Simulation summary

TiCs₂BrICl₄ (100) (I4mm, tetragonal), 7.4 Å film; r2SCAN meta-GGA (remark: doubtful: it includes the strain energy of another functional's geometry); surface energy: 0.1 J/m²
Zr₂PbBaO₆ (Pmm2, orthorhombic); revPBE; shear modulus (Hill average): 63.41 GPa; Young's modulus (Hill average): 161.8 GPa; Poisson's ratio (Hill average): 0.276